Computed values

Q: What does ωB97M-V (PySCF) give for BCl insertion into H3C-Si(OH)3?
A: The energy barrier of the insertion reaction is 80.90 kJ/mol, the reaction energy E_rxn is -232.26 kJ/mol and the E_T − E_S of the attacking species is 253.31 kJ/mol.